Calculated properties

## fluorite-type platinum dialuminide in Fm3̄m, (311) face, 10.7-Å-thick slab
DFT-PBE results
work function: 4.36 eV

## niobium(V) oxide in Pmmn, (010) face, 19.3-Å-thick slab
DFT-PBEsol results
surface energy: 0.72 J/m2

## cubic aluminium phosphide
DFT-PBEsol results
lattice constant a: 5.470 Å
lab value: a = 5.463 Å (cubic)

## ordered NbAs₀.₅P₀.₅ in Imm2, (100) face, 8.4-Å-thick slab
optB88-vdW results
calculated band gap: 0.00 eV

## HfSn₂GeO₈ in Pmmm
DFT-PBEsol results
volume: 11.6 Å³/atom

## palladium cobalt silicide PdCo₂Si₆ in P3̄m1
DFT-r2SCAN results
lattice constant a: 3.774 Å
lattice constant c: 9.869 Å
density: 5.359 g/cm³
mean distance to the nearest neighbour: 2.286 Å
shortest distance between two atoms: 2.226 Å

## ordered CdS₀.₅Se₀.₅ in P3m1, phosphorus on the selenium site, 1 out of 9
DFT-HSE06 results
remark: doubtful: the step to a band edge, which was taken from another method's bands, may not hold here
calculated gap between filled and empty levels: 0.288 eV

## ordered AlSb₀.₂₅As₀.₇₅ in P4̄3m, phosphorus on the antimony site, 1 out of 4
r2SCAN+D3(BJ) results
remark: doubtful: it includes the strain energy of another functional's geometry
substitution energy: -1.27 eV

## α-sodium metaaluminate, (112̄0) face, 4.3-Å-thick slab
optB86b-vdW results
ionization energy: 4.85 eV

## ordered Hf₀.₅Zr₀.₅O₂ in Cmmm
HSE06@PBE results
calculated smallest direct gap: 5.668 eV

## Gd4TiO4Se4 in C2/m, Cl substituting for Se (6-fold site), 25% Cl
DFT-r2SCAN results
largest spin moment on one atom: 6.855 μB

## Bi₃SbTe₄Se₂, two-dimensional (2D) nanosheet
DFT-PBE results
mean distance to the nearest neighbour: 2.996 Å
height between the outermost atoms: 7.427 Å
lattice constant a: 4.316 Å
lattice constant b: 7.486 Å
mean distance from Bi to its 6 nearest neighbours: 3.143 Å
mean distance from Sb to its 6 nearest neighbours: 3.027 Å

## BiSbSeTe₂ in C2/m, two-dimensional (2D) nanosheet, thickness 1 layer
PBE+D3(BJ) results
electron affinity: 4.34 eV

## ordered MgSe₀.₅S₀.₅ in Cm
DFT (LDA) results
bulk modulus: 55 GPa

## GaAlP2 in P-4m2, neutral Ga vacancy, 32-atom cell
DFT-PBEsol results
remark: doubtful: the moment doesn't fit the electron count, so bands are partly filled on this k-mesh
net spin moment of the cell: 1.889 μB
largest spin moment on one atom: 0.161 μB

## aluminum indium nitride Al₂InN₃ in Cmc2₁, neutral nitrogen vacancy (3-fold site), 48-site supercell
r2SCAN+D3(BJ) results
remark: doubtful: the moment doesn't fit the electron count, so bands are partly filled on this k-mesh
net spin moment of the cell: 0.555 μB
largest spin moment on one atom: 0.031 μB

## ordered TiSi₀.₅Ge₁.₅ in P2/c
DFT-PBEsol results
volume: 15.1 Å³/atom

## MoSi2-type Hf₂Cu in I4/mmm
revPBE results
density of states within about 0.2 eV of the Fermi level: 0.484 states/eV per atom
mean Fermi velocity: 4.283 10⁵ m/s

## SnSeS, (110) film, about 8 Å thick ({100} on the underlying cubic axes), with O for the outermost S
HSE06@PBE results
electron affinity: 5.01 eV

## strontium magnesium selenide SrMgSe₂ in P4/mmm
DFT-r2SCAN results
lattice constant a: 4.210 Å
lattice constant c: 5.949 Å
density: 4.250 g/cm³
mean distance to the nearest neighbour: 2.975 Å
shortest distance between two atoms: 2.975 Å

## TlAsCl₄ in Cmmm
DFT-PBEsol results
lattice constant a: 9.627 Å
lattice constant b: 9.786 Å
lattice constant c: 3.764 Å
density: 3.944 g/cm³
mean distance to the nearest neighbour: 2.570 Å
mean distance from As to its 6 nearest neighbours: 2.507 Å

## tantala in Cmmm, (010) face, 13.0-Å-thick slab
DFT (LDA) results
electron affinity: 5.06 eV
lab value: Ta2O5 (phase not stated): electron affinity = 3.3 eV

## intermetallic Ti₂Zn, slab model of the (001) surface, thickness t ≈ 11 Å
DFT-PBEsol results
work function: 4.11 eV

## ordered NaAl₀.₅In₀.₅Si₂O₆ in C2
MACE-MPA-0 (machine-learned potential) results
volume: 11.3 Å³/atom

## SnSiGe2 in R3m, (11-20) surface, 8.2 Å film, hydrogen-capped
PBE+D3 results
electron affinity: 3.49 eV

## Ga₂AlAsSb₂ in Imm2, (100) face, 8.6-Å-thick slab
PBE+D3(BJ) results
remark: doubtful: it includes the strain energy of another functional's geometry
surface energy: 0.72 J/m2

## Ga13Ge2 in R-3m, Cl substituting for Ga (next to 2 Ge), 1 in 26
DFT-r2SCAN results
lattice constant a: 8.291 Å
lattice constant c: 17.69 Å
mean distance from the doped site to its 2 nearest neighbours: 2.392 Å
change in volume per atom: 0.635 %

## ordered Ga₀.₂Al₀.₈Sb in Cm, neutral antimony on the gallium site, 50-atom cell, μi = μi(pure element)
PET-OMAD-S (machine-learned potential) results
defect formation energy: 1.07 eV

## MoNiSi in F-43m, (110) surface, 7.9 Å film
DFT-PBE results
net moment: 0.20 μB/atom

## ZrSiC₂ in P6₃mc
revPBE results
calculated smallest direct gap: 0.915 eV

## ordered Mg₀.₂Zn₀.₆Cd₀.₂O in Cm
PBE+D3 results
hole mass (harmonic mean over directions): 0.447 m_e

## titanium platinum silicide TiPtSi₂ in Pmn2₁
PET-MAD-S 1.6 (machine-learned potential) results
energy of formation: -0.59 eV/atom